Computed values

Q: What does r2SCAN+rVV10 give for Hg1 In2 Te2 (P21/m, No. 11)?
A: The Hg-5d N(EF) per eV per Hg atom is 0.013, the In-5s N(EF) per eV per In atom is 0.26, the In-5p N(EF) per eV per In atom is 0.19, the Te-5s N(EF) per eV per Te atom is 0.023 and the Te-5p N(EF) per eV per Te atom is 0.28.

Task: estimate the r2SCAN+rVV10 result for CsNaZnI4 (P21/m).
Answer: electron occupation of the 5p subshell per cesium atom 6.0, mean energy of the filled cesium 5p states measured from the valence band edge -7.56 eV, electron occupation of the 3d subshell per zinc atom 10, mean energy of the filled zinc 3d states measured from the valence band edge -6.10 eV, electron occupation of the 5p subshell per iodine atom 5.6 and mean energy of the filled iodine 5p states measured from the valence band edge -1.31 eV

Q: What does r2SCAN give for Cs1 Ga1 O8 Se2 (P-3, No. 147)?
A: The cell volume per atom is 16.3 Å³ per atom.

Task: estimate the r2SCAN result for Mn1 S12 Ti6 (C2/m, No. 12).
Answer: plasma frequency ωp 1.77 eV, vF,rms 2.48 ×10⁵ m/s, interconnect figure of merit ρλ 41.2 ×10⁻¹⁶ Ω m², minimum unscreened plasma frequency 0.85 eV, ħω_p (max) 2.10 eV and ρλ product along the best axis 29.4 ×10⁻¹⁶ Ω m²

Q: What does r2SCAN give for Ba1 Mg3 Pd1 (Pm-3m, No. 221)?
A: The m(Ba) is 0.14 Bohr magnetons and the m(Pd) is 0.08 Bohr magnetons.

Q: What does r2SCAN+rVV10 give for CsTa4S8 (R-3m)?
A: The CIELAB lightness L* is 66, the a* coordinate in CIELAB color space is 2, the b* (CIELAB color) is 39 and the CIE 1976 a,b chroma is 39.

Task: estimate the r2SCAN+U shifted to the HSE06 gap result for Li2 Ni1 O4 Sn1 (I-4m2, No. 119).
Answer: no(589 nm) 1.98 and nc(589 nm) 1.99

Task: estimate the r2SCAN result for Pd3Sn2 (Ibam).
Answer: interband part of Im ε(ω) at a photon energy of 0.5 eV 121, interband part of Im ε(ω) at a photon energy of 0.75 eV 56, interband part of Im ε(ω) at a photon energy of 1 eV 37, interband part of Im ε(ω) at a photon energy of 1.25 eV 32, interband part of Im ε(ω) at a photon energy of 1.5 eV 22 and interband part of Im ε(ω) at a photon energy of 2 eV 16

Q: What does r2SCAN give for K2LiBP2O8 (P21/c)?
A: The r²SCAN energy gap without spin-orbit interaction is 6.23 eV.

Task: estimate the r2SCAN result for Co1 La1 Y1 (Cm, No. 8).
Answer: stiffness coefficient c46 -0.2 GPa

Q: What does r2SCAN give for Hf2Pd3Cu4 (C2/m)?
A: The heat of formation is -0.42 eV/atom.

Task: estimate the r2SCAN+rVV10 result for As3 Bi4 Se1 (Pm, No. 6).
Answer: plasma frequency ωp 4.41 eV, vF,rms 7.74 ×10⁵ m/s, interconnect figure of merit ρλ 21.4 ×10⁻¹⁶ Ω m², minimum unscreened plasma frequency 3.64 eV, ħω_p (max) 5.52 eV and ρλ product along the best axis 14.4 ×10⁻¹⁶ Ω m²

Task: estimate the r2SCAN result for F6 Na2 Ru1 (P42/mnm, No. 136).
Answer: Néel transition temperature 0.60 K, TMF 1.5 K, Weiss temperature θW -1.9 K, energy span of the magnon dispersion 0.42 meV and maximum spin-wave velocity 0.22 km s⁻¹

Task: estimate the r2SCAN result for Ba1 In5 Rh1 (P4/mmm, No. 123).
Answer: plasma frequency ωp 4.53 eV, vF,rms 7.74 ×10⁵ m/s, interconnect figure of merit ρλ 19.2 ×10⁻¹⁶ Ω m², minimum unscreened plasma frequency 3.78 eV, ħω_p (max) 4.87 eV and ρλ product along the best axis 16.6 ×10⁻¹⁶ Ω m²

Q: What does r2SCAN give for YMgCrS4 (Imma)?
A: The EFG Vzz (Y) is 3.95 ×10²¹ V/m², the Y-site field-gradient asymmetry parameter is 0.36, the EFG Vzz (Mg) is 0.171 ×10²¹ V/m², the Mg-site field-gradient asymmetry parameter is 0.20, the modulus of the magnesium nuclear quadrupole coupling e²Qq/h is 0.825 MHz and the highest-frequency Mg NQR line is 0.245 MHz.

Q: What does r2SCAN+rVV10 give for KAg2Br4 (C2/c)?
A: The Ag-4d N(EF) per eV per Ag atom is 0.72 and the Br-4p N(EF) per eV per Br atom is 0.81.